Calculated properties

PtBiSbO6 [P-31c, no. 163] by r2SCAN meta-GGA → energy separation between the two highest valence bands 0.23 eV
CuRb4Ge2O7 [P-1, no. 2] by HSE06 hybrid DFT → computed smallest direct band-gap energy Eg,dir 3.94 eV
Zn2Ni8As [Immm, no. 71] by r2SCAN meta-GGA → resistivity × MFP, worst axis 18.6 ×10⁻¹⁶ Ω m²
Zr5Fe4Co [P4/mmm] by r2SCAN meta-GGA → resistivity × MFP, worst axis 24.6 ×10⁻¹⁶ Ω m²
Ti4C3P [R-3m, no. 166] by r2SCAN meta-GGA → perceptual lightness L* 74, redness (a*) 0.00, b* coordinate in CIELAB colour space -1, CIELAB chroma 1
Zn3BeSe4 [I-42m] by r2SCAN+SOC → r2SCAN band gap with spin-orbit coupling 2.34 eV
C16H18N2 [P-1, no. 2] by r2SCAN+rVV10 → shortest C–H bond length 1.08 Å, smallest nitrogen–nitrogen separation d_min 1.26 Å, smallest carbon–carbon separation d_min 1.38 Å
InIrNiHf [F-43m, no. 216] by r2SCAN meta-GGA → Hf 5d projected DOS at the Fermi level (states/eV per Hf atom) 0.24, Ni 3d projected DOS at the Fermi level (states/eV per Ni atom) 0.45, Ir 5d projected DOS at the Fermi level (states/eV per Ir atom) 0.31, In 5s projected DOS at the Fermi level (states/eV per In atom) 0.018, In 5p projected DOS at the Fermi level (states/eV per In atom) 0.13